* β-Si$_3$N$_4$, point defect Y$_{Si}$, in its lowest form at each charge: HSE06 (remark: not checked against measurements) relaxation volume (charge -1, Fermi level at the valence band top) 17.4 Å³, relaxation volume (charge -1, Fermi level at the conduction band bottom) 15.1 Å³, slope of the formation energy with tensile biaxial strain in the (001) plane (charge -1, Fermi level at the valence band top) -363 meV/%, slope of the formation energy with tensile strain under uniaxial stress along [100] (charge -1, Fermi level at the valence band top, minimum over orientations) -172 meV/%, slope of the formation energy with tensile strain under uniaxial stress along [100] (charge -1, Fermi level at the valence band top, maximum over orientations) -55 meV/%
* CaPt2Ge2 (space group P4/nmm): PBEsol (remark: the lattice has imaginary phonons at 295 K in one or more functionals) lattice constant a 4.2557 Å, lattice constant c 10.2167 Å
* dimer-reconstructed Si(100)-(2×1) surface with each dimer atom capped by one H, etch step (*Si)2(*SiH)SiF + HF(g) → (*Si)(*SiH)SiF2 + *SiH (HF breaking the Si-Si back bond), 1.18 nm² cell: RPBE//r2SCAN+rVV10 (remark: r2SCAN+rVV10 missed its lab check on barriers) activation barrier (from the adsorbed state) 1.59 eV, transition-state energy (relative to the separated reactants) 1.53 eV, reverse barrier 1.85 eV
* gas-phase oxidative addition MoCp2 + SiH2Cl2 → MoH(SiHCl2)Cp2: PW6B95-D3(BJ)//ωB97X-D3(BJ) (remark: the same calculation in ωB97M-V missed its lab check on activation energies; spin-contaminated) activation enthalpy at 298 K (from separated reactants, singlet path) 8.1 kJ/mol
* intergranular diffusion of carbon along the Σ5(310)[001] symmetrical tilt boundary of bcc molybdenum: PBEsol (remark: the same calculation in r2SCAN missed its lab check) segregation energy from its most stable site in bulk Mo (negative if bound) -2.35 eV
* GaN, point defect Co$_{Ga}$: r2SCAN (remark: this charge state isn't settled) Bader charge of the Co atom (defect charge +1) 1.46 e
* amorphous InGaZnO4 (cooled at 270 K/ps), O atom (bonded to 2 In, 1 Ga and 1 Zn; 3.82 Å from the defect) at an O vacancy (charge 0; the missing O was bonded to 3 In and 1 Ga; nearest metals In at 1.5 Å, In at 2.1 Å, In at 2.4 Å, Ga at 2.8 Å and In at 3.7 Å): HSE06 on r2SCAN geometries (remark: such values missed their lab check; a learned potential made the glass) quadrupole coupling C_Q of ¹⁷O 3.62 MHz
* zinc-blende GeSi, point defect Mn$_{Si}$: HSE06 (remark: this method missed its lab check on levels) zero phonon line (electron capture at charge 0) 0.63 eV